First-principles data

La2WN2 (space group #129)
functional: r2SCAN meta-GGA
formation energy: -1.07 eV per atom

Rb2PbCrCl6 (space group #2)
functional: r²SCAN+rVV10
density: 3.81 g/cm³
energy above competing phases: 27 meV/atom
cohesive energy: 3.45 eV/atom

U2Mo3Ge4 (space group P21/c)
functional: r2SCAN meta-GGA
largest atomic moment: 2.15 μB
magnetisation: 0.32 T
size of the spin polarisation at Fermi level: 20 %
lead of parallel spins over the best other order: 7 meV per magnetic atom

EuZnAlO4 (space group #160)
functional: r2SCAN meta-GGA
remark: the magnetic order is undecided
largest atomic moment: 5.94 μB
magnetisation: 0.82 T
lead of parallel spins over the best other order: 0.0 meV per magnetic atom

LiCaAl (space group #74)
functional: r2SCAN meta-GGA
formation energy: -0.19 eV per atom

Na2PdTe2 (space group Immm)
functional: HSE06 hybrid DFT
formation energy: -0.82 eV per atom

CsZr2Se4 (space group #10), spin-paired calculation
functional: DFT (PBE)
formation energy: -1.43 eV per atom

ScAuAl (space group #189)
functional: r2SCAN meta-GGA
volume: 18.4 Å³ per atom

CrTh(PO4)2 (space group #2)
functional: r²SCAN+U
volume: 11.7 Å³ per atom

FeH(OH)F2·H2O (space group #12)
functional: r²SCAN+rVV10
theoretical band gap: 2.29 eV

Ho2ReOsB4 (space group #31)
functional: DFT (PBE)
formation energy: -0.56 eV per atom

K4CuO4 (space group #2)
functional: r2SCAN meta-GGA
volume: 17.9 Å³ per atom

LiBi2SbO6 (space group #15)
functional: HSE06 hybrid DFT
theoretical least direct gap: 4.43 eV
density: 8.07 g/cm³
energy above competing phases: 30 meV/atom

LaWN3 (lanthanum tungsten nitride) (space group #161)
functional: r2SCAN meta-GGA
density: 9.34 g/cm³
energy above competing phases: -93 meV/atom
cohesive energy: 6.47 eV/atom

Mn2NiAuSb2 (space group P-4m2), double counting: fixed, kelvin: 600
functional: PBEsol+DMFT at 600 K with a fixed double counting, paramagnetic
paramagnet's gap by DMFT: 0.0 eV
paramagnet's largest lasting local moment along one axis by DMFT: 3.9 μB
largest instantaneous local moment along one axis by DMFT: 4.01 μB

K2PaF7 (potassium heptafluoroprotactinate(V)) (space group #15)
functional: r²SCAN+rVV10
shear modulus: 16 GPa
Young's modulus: 44 GPa